m-HfO2 (-111) slab in vacuum (P21/c, 3 cation layers), in-plane lattice relaxed, with areas as cut, bare | HSE06 on r2SCAN+rVV10 geometries (remark: not checked against measurements) | γ_surf (mean of both faces) 1.08 J m-2 | E − E(bulk monoclinic P21/c) 490.7 meV per cation | absolute electrostatic potential energy difference between the vacuum regions on either side of the slab 0.00 eV
free-standing (100) slab of antipolar orthorhombic (Pbca) ZrO2 with 6 cation layers, indexed on a 10.1 × 5.3 × 5.1 Å cell, with 2 HF taken up on each face per 27 Å² cell | one-shot HSE06 on r2SCAN+rVV10 orbitals and geometries (remark: not checked against measurements) | γ_surf (mean of both faces, relative to the crystal and free HF at 0 K) -0.81 J m-2 | E − E_ref (ref.: bulk monoclinic P21/c with isolated HF at 0 K) -171.3 meV per cation | bulk energy difference ΔE, parent phase minus monoclinic (P21/c) phase 54.5 meV per cation | E_ads per HF on the clean slab (negative if exothermic) -2.143 eV